Crystal & Space group & Case & Functional & Remark & Result \\
\hline
Sc- and W-codoped o-HfO2 (Pca2₁), Sc at 12.5% and W at 6.25% of the cation sublattice & - & zero external stress, one Hf26Sc4W2O64 SQS supercell, one domain, index 1 for the long axis and 3 for the polar axis, pointing along P relative to fluorite & r2SCAN & not checked against measurements & piezoelectric modulus d33 -1.9 pm/V; piezoelectric modulus d31 -7.1 pm/V; piezoelectric modulus d32 -1.8 pm/V; piezoelectric modulus d15 -6.1 pm/V; piezoelectric modulus d24 5.8 pm/V; clamped-film piezoelectric coefficient d33,f along c -4.03 pm/V \\
a Si vacancy near the interface of SiO2 on Si0.75Ge0.25(110) strained to Si & - & 2.9 Å into the Si0.75Ge0.25 from interface 1, at a site bonded to 2 Ge + 2 Si & HISS & one site in one model; a metastable level in HSE06; the carrier is trapped on other atoms nearby; the same calculation in HSE06 missed its lab check & defect transition level (-1/-2) above E_V of Si0.75Ge0.25 1.11 eV \\
NiSi2 & Fm-3m & Be_Si defect, chemical-potential range limited by precipitation of the pure elements or by vacancies forming spontaneously, without other compounds as competing phases & r2SCAN & not checked against measurements & dissolution energy of Be from bulk Be (Ni-rich) -0.95 eV; dissolution energy of Be from bulk Be (Si-rich) -0.78 eV \\
zinc-blende GaP & - & Pd_Ga defect, charge 0, spin 3/2, about Td symmetry, nucleus: Ga with 4 P at 2.36 Å, 7.7 Å from the atom with the most spin, mean of 12 alike & PBEsol on HSE06 geometries & the ground state is unsure; the isotropic part lacks core polarization & isotropic hyperfine parameter a(⁶⁹Ga) 4.64 MHz; anisotropic part (A∥ − a_iso)/2 of the ⁶⁹Ga hyperfine interaction 0.55 MHz \\
hexagonal La2O3(0001) hydroxylated to 10.0 OH groups/nm² & - & I atom (in H2ISi; bonded to Si) of reacted SiH2I2 (split into H2ISi (on O) and I (on La)), surface coverage 0.83 nm⁻² & r2SCAN on r2SCAN+rVV10 geometries & one of several forms of this termination; the surface is metastable, as it has a lower form; other products may be lower; a little less sure, as it converged slowly & Bader charge of I with the core hole (hole charge included) 0.10 e; increase in the adsorbate's Bader electron population with the core hole (an overestimate of the charge transfer) 0.16 \\
In2O3(111) (bixbyite, Ia-3, fluorinated surface, 3.4 F/nm²) & - & reaction In(THF)* + 3 F* → In vacancy + InF3(THF)(g) at a top In atom (originally bonded to 3 O and 3 F), lateral cell area of 1.78 nm² & RPBE//r2SCAN+rVV10 & not checked against measurements; a state may be metastable & etch product desorption energy 2.55 eV \\
hafnon (HfSiO4) & - & Co_Hf defect, charge 0, spin 5/2, about Cs symmetry, nucleus: O with 1 Si at 1.63 Å, 1 Co at 2.08 Å and 1 Hf at 2.25 Å, 2.08 Å from the atom with the most spin, mean of 2 alike & DD-PBE0 on HSE06 geometries & - & Fermi contact hyperfine coupling a_iso of ¹⁷O -16.7 MHz; ¹⁷O anisotropic hfi parameter (A∥ − a)/2 -2.56 MHz; ¹⁷O quadrupole coupling constant -4.00 MHz; spin-up minus spin-down electron count in the atom's Voronoi cell 0.100 electrons \\
amorphous hydrogenated silicon with 10 at.% hydrogen content (simulated as H12Si108) & - & reaction Si-H + HBr → Si-Br + H2 of one molecule with one Si-H bond, for a typical Si–H bond of 1.5 Å, d(Si–H) = 1.50 Å and d(Si–Si) = 2.33, 2.35, 2.48 Å at the attacked Si, departing H coordinated to 1 Si & rev-vdW-DF2 on r2SCAN+rVV10 geometries & barely checked against measurements; a learned potential made the glass; some cells of the glass have a lower form; probably about 0.2 eV too low, to judge by coupled cluster on molecules & relative TS energy ΔE_TS (w.r.t. the gas-phase reactant and guest-free glass) 1.00 eV \\